| compound | space group | system | functional | remark | result |
|---|---|---|---|---|---|
| IrSi (iridium monosilicide) | Pnma | H bound to the Ir vacancy, 1 Ir and 1 Si around the H atom, energy to form the vacancy counted, H₂ gas as the H source, removed Ir placed in a pure Ir reservoir | r2SCAN+rVV10 on rescaled r2SCAN geometries | not checked against measurements | solution energy E_sol excluding zero-point energy 1.79 eV; impurity solution energy after r2SCAN zero-point correction 1.86 eV |
| the third transition state in the aqueous cleavage of the Si-O bond of SiF3-OSi(NH2)3 (a cluster model of silicon oxynitride) by F⁻ | - | 3 further explicit waters, etchant at 1 mol/L, associative path; at this point: H transfer | ωB97M-V/SMD//B3LYP-D4 | - | Wiberg bond order (WBO) of the silicon–oxygen bond to the leaving group 0.55; intrinsic atomic orbital (IAO) charge on the Si center 1.96 e; IAO atomic charge on the departing O atom -1.03 e |